First-principles data

## monoclinic BaAg$_2$SiTe$_2$S$_2$ (C2)
r2SCAN+rVV10 shifted to the HSE06 gap results
n$_∞$: 2.66
electronic part of the relative permittivity (ε$_{el}$): 7.07
589 nm refractive index: 2.93
Δn(λ → ∞): 0.154
optical birefringence at 589 nm: 0.236
energy at which direct absorption first reaches 1 per micrometre: 2.39 eV